{"compound": "Ta2NbSiC4", "space_group": "No. 156", "method": "SOGGA", "electronic DOS in a window of about ±0.2 eV centered on the Fermi energy [states/eV per atom]": 0.467}
{"compound": "Na2MnSnBr6", "space_group": "No. 146", "system": "neutral Br-on-Sn antisite defect, 40-atom cell", "method": "r2SCAN", "remark": "doubtful", "computed widest DOS gap near the Fermi level E_F [eV]": 1.873, "computed occupied-unoccupied gap [eV]": 0.000}
{"compound": "pyrite-type palladium dinitride", "space_group": "No. 205", "system": "Co incorporated on the Pd sublattice, 1 in 16", "method": "PBEsol", "remark": "doubtful: it includes the strain energy of another functional's geometry", "substitution energy E_sub [eV]": -0.99}
{"compound": "ScZr2Fe", "system": "(001) film, about 8 Å thick (on the ordered crystal's own axes)", "method": "r2SCAN", "electronic DOS in a window of about ±0.2 eV centered on the Fermi energy [states/eV per atom]": 1.290}
{"compound": "CoPt3Ni3", "space_group": "No. 44", "system": "(010) slab, 7.2 Å film", "method": "r2SCAN", "work function φ [eV]": 5.01}
{"compound": "WMo4S4Se6", "space_group": "No. 8", "system": "two-dimensional structure, 1 layer", "method": "r2SCAN+D3(BJ)", "average nearest-neighbor distance [Å]": 2.449, "vertical height h between the lowest and highest atoms [Å]": 3.498, "lattice parameter a [Å]": 3.250, "b lattice parameter [Å]": 28.10}
{"compound": "Ag2ZnSiTe4", "space_group": "No. 82", "method": "PBEsol", "bulk modulus B [GPa]": 51}
{"compound": "akimotoite (magnesium metasilicate)", "space_group": "No. 148", "system": "Ga incorporated on the Si sublattice, 1 in 8", "method": "r2SCAN+D3(BJ)-ATM", "substitution energy E_sub [eV]": 5.28}
{"compound": "HfZrS4", "space_group": "C2/m", "system": "sheet, 1 layer", "method": "rVV10", "cleavage energy [J m-2]": 0.36}
{"compound": "WV2O5N", "space_group": "No. 8", "system": "middle pair", "method": "BLYP", "electronic DOS in a window of about ±0.4 eV centered on the Fermi energy [states/eV per atom]": 0.403, "spin polarization near E_F [%]": 85.93, "total spin magnetic moment of the cell [Bohr magnetons]": 5.957, "maximum local spin moment [Bohr magnetons]": 1.659}
{"compound": "Rb2AcLaSe4", "space_group": "P2/m", "system": "Ba substituting for La, 1 in 4", "method": "PBEsol", "substitution energy E_sub [eV]": 2.08}
{"compound": "Na2TlAs", "space_group": "P21/m", "system": "neutral H interstitial, 32-atom cell", "method": "HSE06", "computed widest DOS gap near the Fermi level E_F [eV]": 0.581, "computed occupied-unoccupied gap [eV]": 0.000}
{"compound": "Li3Hg2In3Se8", "space_group": "No. 81", "method": "HSE06", "lattice parameter a [Å]": 6.049, "unit-cell parameter c [Å]": 11.85, "volumetric mass density [g/cc]": 5.356, "average nearest-neighbor distance [Å]": 2.580, "mean separation ⟨d⟩ between selenium and its 4 closest neighbors [Å]": 2.602}
{"compound": "Sr2SnSb2", "space_group": "No. 127", "system": "(100) slab, 8.2 Å film", "method": "LDA", "remark": "doubtful: it includes the strain energy of another functional's geometry", "surface formation energy [J m-2]": 0.61}
{"compound": "BaPt3Cu2", "space_group": "No. 191", "method": "r2SCAN+SOC", "electronic DOS in a window of about ±0.4 eV centered on the Fermi energy [states/eV per atom]": 0.496}
{"compound": "CoAlCl6", "system": "neutral Al vacancy in a sheet, 32-atom cell", "method": "PBEsol", "remark": "doubtful", "conduction band minimum below the vacuum level [eV]": 6.79}
{"compound": "Ti3MoC4", "space_group": "R-3m", "system": "(11-20) surface, 4.6 Å film", "method": "HSE06", "remark": "doubtful: it includes the strain energy of another functional's geometry", "surface formation energy [J m-2]": 3.79}
{"compound": "digallium pentatelluride", "space_group": "No. 12", "method": "PET-OMAD-S+D3(BJ) (machine-learned potential)", "formation energy from the elements [eV atom⁻¹]": -0.18}
{"compound": "Cs2TiSb2", "space_group": "No. 72", "system": "neutral native Cs interstitial, 30-atom cell, from the pure elements", "method": "r2SCAN+rVV10", "remark": "doubtful: it includes the strain energy of another functional's geometry", "defect formation enthalpy ΔH_f [eV]": -0.21}
{"compound": "Ba2CdSb2", "space_group": "Cmc21", "method": "MACE-MPA-0 (machine-learned potential)", "bulk modulus B [GPa]": 27}
{"compound": "W8Cr", "space_group": "No. 139", "system": "(110) slab, 13.2 Å film", "method": "HSE06", "remark": "doubtful: it includes the strain energy of another functional's geometry", "surface formation energy [J m-2]": 3.71}
{"compound": "AlB2-type ZrB2", "space_group": "P6/mmm", "system": "Na substituting for Zr, 12.5% Na", "method": "SOGGA", "electronic DOS in a window of about ±0.4 eV centered on the Fermi energy [states/eV per atom]": 0.152}
{"compound": "YPt2B", "space_group": "No. 153", "system": "Al incorporated on the Pt sublattice, 1 in 18", "method": "MACE-MPA-0 (machine-learned potential)", "substitution energy E_sub [eV]": 1.45}
{"compound": "scheelite-type BaWO4", "space_group": "I41/a", "system": "Ce substituting for Ba, 1 in 4", "method": "r2SCAN", "total spin magnetic moment of the cell [Bohr magnetons]": 2, "maximum local spin moment [Bohr magnetons]": 1.075}